| Compound | Space group | Method | Remark | Result |
|---|---|---|---|---|
| Ra4CaCu2O6(CO3) | No. 38 | r2SCAN+U | Its Cu is formally divalent, but has no moment here. Opposed spins weren't tried, and may lie lower and have a far wider gap, so this state and its values may be false | field gradient Vzz (Ra) -18.3 ×10²¹ V/m²; field gradient's asymmetry (Ra) 0.40; field gradient Vzz (Ca) 1.52 ×10²¹ V/m²; field gradient's asymmetry (Ca) 0.52; quadrupole coupling size (Ca) 1.50 MHz; highest NQR line (Ca) 0.312 MHz |
| Rb2MnV2O7 | P42/mnm | r2SCAN+U | - | field gradient Vzz (Mn) 3.39 ×10²¹ V/m²; field gradient's asymmetry (Mn) 0.00; quadrupole coupling size (Mn) 27.1 MHz; highest NQR line (Mn) 8.12 MHz; field gradient Vzz (V) 3.53 ×10²¹ V/m²; field gradient's asymmetry (V) 0.45 |